DFT results

| formula | symmetry | case | functional | remark | result | lab value |
|---|---|---|---|---|---|---|
| Rb₆CaF₈ | No. 225 | - | r2SCAN | - | formation energy -3.1 eV per atom | - |
| Ra₂ZrO₄ | No. 139 | - | HSE06 | - | theoretical band gap 4.5 eV | - |
| Sc₄TiN₅ | No. 87 | - | PBEsol | - | formation energy -2.0 eV per atom | - |
| NbVO₄ | No. 113 | - | r2SCAN+U | - | volume 11 Å³ per atom | - |
| Ca₂Cu₃Zn₈Al₆ | No. 166 | - | r2SCAN | - | resistivity at 300 K of a square wire 8 nm wide in r2SCAN 36.2 μΩ cm | - |
| La2Zn6Si3 | P-62m | - | r2SCAN | - | magnetic moment 0.0 μB per atom | - |
| CoRuSi₂ | No. 123 | - | r2SCAN | the magnetic order is undecided | magnetic moment 0.2 μB per atom | - |
| La₂Sb₂O₇ | No. 227 | - | r2SCAN, from the optical spectrum | - | plasma energy of the free electrons 1.82 eV | - |
| Ga₂(CN₂)₃ | No. 167 | - | HSE06 | - | formation energy 0.0 eV per atom | - |
| Ag₂HgTiS₄ | No. 31 | (120) slab | r2SCAN+rVV10 | - | surface energy 0.3 J/m² | - |
| C₁₇H₅₀Br | No. 1 | - | r2SCAN+rVV10 | - | density 0.91 g/cm³; energy above competing phases 43 meV/atom; cohesive energy 3.86 eV/atom; states at Fermi level 0.02 per eV per atom | - |
| GeWO5 | I-4 | - | r2SCAN, of the electrons alone, at long wavelengths | - | refractive index 2.195; birefringence 0.002 | - |
| 2H-WSe₂ | - | - | r2SCAN+rVV10 | - | theoretical band gap 1.1 eV | band gap 1.2 eV (indirect) |
| NaLiTe₆ | No. 156 | - | r2SCAN+rVV10 | - | density 5.64 g/cm³; energy above competing phases 21 meV/atom; cohesive energy 2.66 eV/atom; states at Fermi level 0.35 per eV per atom | - |
| LuYCu₂O₄ | No. 164 | - | r2SCAN | - | bulk modulus 132 GPa | - |
| ω-Zr | No. 191 | (303̄1) slab | r2SCAN+D4 | - | work function 3.2 eV | Zr (phase not stated): work function 4.1 eV (polycrystal, Richardson value with fitted prefactor, thermionic emission) |